rhombohedral MgZr intermetallic (R3̄m), (112̄0) face, 9.1 Å slab by PET-OMat-S (machine-learned potential) => γ_surf 1.2 J m⁻²
trigonal AlBN₂(112̄0) (P3m1), 8.6 Å slab by PBE+D4 => γ_surf 1.3 J m⁻²
tetragonal strontium gold silicide (SrAuSi₃) (I4mm), (100) face, 8.9 Å slab by SevenNet-l3i5 (machine-learned potential) => γ_surf 0.5 J m⁻²
hexagonal silver arsenide (Ag₃As) (P6₃/mmc), (0001) face, 4.8 Å slab by PET-OMat-S (machine-learned potential) => γ_surf 0.5 J m⁻²
trigonal ZnAl₂ intermetallic (P3̄m1), (101̄0) face, 9.7 Å slab by r2SCAN+D4 => WF 4.2 eV
monoclinic AgAl₃ intermetallic (C2/m), (100) face, 4.8 Å slab by GGA-PBE (remark: doubtful: the k-mesh, or the interpolation on it, may be too coarse) => average DOS within approximately ±0.2 eV of the Fermi level 0.603 states/eV per atom
tetragonal ordered AlP₀.₄As₀.₆(100) (I4̄m2), 5.9 Å slab by PET-MAD-S 1.6 (machine-learned potential) => γ_surf 0.9 J m⁻²
trigonal AlB₂In₃N₆ (P31m) by PET-OMAD-S (machine-learned potential) => E_f -0.2 eV/atom
tetragonal RhCu₂ intermetallic (I4/mmm) by PET-MAD-S 1.6 (machine-learned potential) => cell volume per atom 12 Å^3/atom
wurtzite AsGa(112̄0) (P6₃mc), 10.2 Å slab by RPBE => VBM depth below vacuum 4.9 eV; vs measured: AsGa (F-43m): ionisation energy = 5.4 eV
rhombohedral ordered AlSe₀.₅S₀.₅ (R3m) by LDA => E_f -0.8 eV/atom
monoclinic Pt₃Pd₂ intermetallic (C2/m), (100) face, 12.0 Å slab by GGA-PBEsol => average distance from each atom to its closest neighbor 2.692 Å, height difference between the highest and lowest nuclei in the film 10.88 Å, separation of the closest pair of atoms 2.644 Å
rhombohedral CoPd intermetallic (R3̄m), (112̄0) face, 5.3 Å slab by GGA-PBEsol => WF 4.6 eV
monoclinic AsGa₂N (C2/m) by GGA-PBE => average DOS within approximately ±0.2 eV of the Fermi level 0.117 states/eV per atom
SnPtS4 (P2/m), sheet, 2 layers by GGA-PBEsol => CBM depth below vacuum 4.9 eV
orthorhombic titanium palladium silicide (TiPdSi₂) (Pmn2₁), (100) face, 9.8 Å slab by PET-OMAD-S (machine-learned potential) => γ_surf 1.4 J m⁻²